Simulation summary

* tetragonal CsRb2MnO4 (space group I-4): r2SCAN+rVV10 magnetization M 0.2 μB per atom
* hexagonal PbMgSSe (space group P6_3mc), under 1 GPa: rVV10 frequency of the lowest Γ-point optical mode (negative values denote imaginary frequencies) 16.22 cm⁻¹